DFT results

| Formula | Space group | Functional | Result |
|---|---|---|---|
| La₃Pt₈Ga | R3m | r²SCAN | nearest-neighbour bond length d(Pt–Ga) 2.60 Å; shortest Pt–Pt distance 2.71 Å; nearest-neighbour bond length d(La–Pt) 3.02 Å |
| La₃Au₈Sn₃ | Immm | r²SCAN | shortest Au–Au distance 2.70 Å; nearest-neighbour bond length d(Au–Sn) 2.74 Å; nearest-neighbour bond length d(La–Au) 3.27 Å |